crystal & space group & system & method & remark & result \\
\hline
MnTiSe$_{4}$ & #12 & atomically thin sheet, 1 ML & hybrid DFT (HSE06) & doubtful: this k-mesh is coarse for a metal & work function φ 5.59 eV \\
(100) ZnY$_{3}$N surface & #63 & 7.0 Å thick film & DFT (r2SCAN) & - & mean nearest-neighbor separation 2.374 angstrom; slab thickness between the outermost nuclei 5.482 angstrom; minimum nearest-neighbour distance 2.236 angstrom \\